DFT results

Compound	Case	Method	d_min(C–Rh), adsorbate C to surface Rh [Å]	d_min(O–Rh), adsorbate O to surface Rh [Å]	Longest carbon-carbon bond length in the adsorbate [Å]	Largest Rh-O bond length inside the adsorbate [Å]	Largest C-O bond length inside the adsorbate [Å]
Rh(acac)3 adsorbed on Rh(111) precovered with 3.2 C2H5 per nm²	1.57 nm² cell, acac: acetylacetonate	rev-vdW-DF2	2.15	2.03	1.52	2.07	1.41